Calculated properties

| compound | space group | case | theory | result |
|---|---|---|---|---|
| Hg5Pb | Pmmn | (111) surface | r2SCAN+rVV10 | γ_surf 0.51 J m⁻² |
| CdK2GeS4 | C2 | - | DFT-r2SCAN | atomic volume 27.9 Å3/atom |